Simulation summary

We ran binary-encounter-Bethe (BEB) theory on G0W0 levels//ωB97X-D3(BJ) on gaseous CoOI (name: iodooxocobalt) (remark: not checked against measurements) and found that its peak total electron-impact ionization cross section is 9.98 Å² and its electron energy at the peak of the ionization cross section is 72 eV.
When the surface reaction HCOOH_ads → CHOH_ads + O_ads on Mo(110) with 4.5 × 10¹⁴ cm⁻² of preadsorbed N(CH$_3$)$_2$ (A = 1.12 nm²) is calculated with optB88-vdW//rev-vdW-DF2 (remark: not checked against measurements; the layer rearranges into a higher form than its reference, and a lower one may exist), the reaction energy (each species adsorbed separately) is -1.40 eV.